DFT results

HSE06+D3(BJ) run on Sb2SSeTe (P1, No. 1), V_S⁰ center (site 1 of 3), 30-atom supercell finished: calculated width of the largest electronic gap close to EF = 0.324 eV, calculated electronic gap between occupied and empty levels = 0.180 eV
BEEF-vdW run on Ba4TeI4 (C2/m, No. 12), (001)-oriented surface, film 10.3 angstroms in thickness (remark: doubtful: it includes the strain energy of another functional's geometry) finished: E_surf = 0.17 J/m^2
AM05 run on Mo8CP3 (P422) finished: D(E) averaged from about 0.4 eV below to about 0.4 eV above EF = 0.705 states/eV per atom
r2SCAN+rVV10 run on Sr3CoRuO6 (R-3c) finished: maximum site-projected spin moment = 2.638 Bohr magnetons
PBEsol run on MgTe2 (Pnnm, No. 58), Sb_Te center, on 1 of 32 sublattice sites finished: substitution energy = 1.08 eV
r2SCAN run on V2CoNiSi2 (R-3m), (11-20) surface, 7.6 Å film finished: D(E) averaged from about 0.2 eV below to about 0.2 eV above EF = 0.438 states/eV per atom, spin polarization around the Fermi energy = 9.04 %, maximum site-projected spin moment = 2.195 Bohr magnetons
PBEsol run on Mo12CoIr3 (Fm-3, No. 202) finished: heat of formation = -0.06 eV atom⁻¹
PBEsol run on Cu6Al (R-3m, No. 166), (11-20)-oriented surface, film 3.9 angstroms in thickness finished: E_surf = 1.75 J/m^2
HSE06 run on CaRh2Ge2 (P4/nmm, No. 129), (100)-oriented surface, film 8.4 angstroms in thickness finished: vacuum work function = 4.06 eV
HSE06 run on SrCaAg2 (P4/mmm, No. 123), (110)-oriented surface, film 5.3 angstroms in thickness finished: D(E) averaged from about 0.2 eV below to about 0.2 eV above EF = 0.706 states/eV per atom
rMS-RPBEl run on Mo2Ru3Co3 (P-6m2, No. 187) finished: D(E) averaged from about 0.4 eV below to about 0.4 eV above EF = 0.833 states/eV per atom
rMS-RPBEl run on PtSe2 (Pa-3) finished: heat of formation = -0.07 eV atom⁻¹
r2SCAN run on NbSi7C8 (P-4m2), Al substituting for Si (site 3 of 3), 1 in 14 finished: D(E) averaged from about 0.4 eV below to about 0.4 eV above EF = 0.213 states/eV per atom
rev-vdW-DF2 run on Ba2Mg6In (C2/m), Sr substituting for Ba, 1 in 8 finished: D(E) averaged from about 0.4 eV below to about 0.4 eV above EF = 0.633 states/eV per atom
PBEsol+DMFT run on TaNb2VN4 (P-6m2, No. 187) finished: calculated bandgap = 0.00 eV
r2SCAN run on Na2Lu2S3O (C2, No. 5) (remark: doubtful: the cell's symmetry or starting geometry may have kept it from a lower structure) finished: excess enthalpy over a mechanical mixture of I41/amd NaLuO2 and I41/amd NaLuS2 = 132.3 meV atom⁻¹
r2SCAN run on Mn5Co2 (C2/c, No. 15) finished: incompressibility = 309 GPa
LAK run on Ti2NbVSi4 (Pmmm, No. 47), Pb_Ti center (next to 4 Nb and 8 Si), 12.5% Pb doping finished: D(E) averaged from about 0.4 eV below to about 0.4 eV above EF = 0.481 states/eV per atom
HSE06 run on Mg6Ir2Rh (P-3m1, No. 164), (0001)-oriented surface, film 8.4 angstroms in thickness finished: vacuum work function = 3.25 eV
MACE-MPA-0 (machine-learned potential) run on stibnite Sb2S3 (Pnma), Ta substituting for Sb (5-fold site), 1 in 16 (remark: doubtful: it includes the strain energy of another functional's geometry) finished: substitution energy = -0.97 eV
HSE06 run on Y3Pd2Sn3 (P31m), Cd substituting for Pd, 1 in 6 finished: substitution energy = 1.79 eV
PBEsol run on HfCrFeAl (F-43m, No. 216), Al_Hf⁰ center, 32-atom supercell finished: calculated electronic gap between occupied and empty levels = 0.000 eV
r2SCAN run on IrCo5Al6 (C2/m, No. 12), Cu_Co center (site 1 of 3), on 1 of 15 sublattice sites finished: D(E) averaged from about 0.4 eV below to about 0.4 eV above EF = 0.443 states/eV per atom
r2SCAN+rVV10 run on Sn8Se7S (P1, No. 1) finished: excess enthalpy over a mechanical mixture of Cmc21 SnS and Cmc21 SnSe = 1.999 meV atom⁻¹
MACE-MPA-0 (machine-learned potential) run on TiRuP (P31m), As substituting for P (next to 6 Ru and 3 Ti), 1 in 9 finished: substitution energy = 0.96 eV
r2SCAN run on MgY2AlN (P4/mmm, No. 123), Mg_Al⁰ center, 40-atom supercell finished: average outward displacement of the defect's nearest neighbors = 0.022 Å, max. displacement of host atoms = 0.050 Å
TM run on PdNb2Se6 (C2/m, No. 12), Pd_Se⁰ center (site 1 of 3), 45-atom supercell finished: D(E) averaged from about 0.4 eV below to about 0.4 eV above EF = 0.248 states/eV per atom
HSE06 run on Si4PN3 (C2/m, No. 12) finished: N–neighbour distance averaged over the 3 closest atoms = 1.786 Å, P–neighbour distance averaged over the 3 closest atoms = 2.103 Å
HISS run on Rb2CoNi2S4 (Fmmm), neutral H interstitial, 36-atom cell finished: calculated width of the largest electronic gap close to EF = 2.725 eV, calculated electronic gap between occupied and empty levels = 2.725 eV, net magnetic moment of the simulation cell (spin only) = 3 Bohr magnetons, maximum site-projected spin moment = 1.062 Bohr magnetons
r2SCAN run on ZrTiPd2Cu2In2 (P-4m2, No. 115), Cd_In center (14-fold site), on 1 of 8 sublattice sites finished: lattice parameter a = 4.516 Å, c = 6.433 Å, avg. dopant–NN distance (14 neighbors) = 2.979 Å, ΔV_atom/V_atom = -0.143 %
r2SCAN run on Th5Pb3 (P63/mcm) finished: D(E) averaged from about 0.4 eV below to about 0.4 eV above EF = 0.782 states/eV per atom
r2SCAN run on TaMn2Si (Fm-3m, No. 225), V_Ta⁰ center, 32-atom supercell finished: D(E) averaged from about 0.4 eV below to about 0.4 eV above EF = 0.369 states/eV per atom, spin polarization around the Fermi energy = -56.19 %, net magnetic moment of the simulation cell (spin only) = 13 Bohr magnetons, maximum site-projected spin moment = 2.034 Bohr magnetons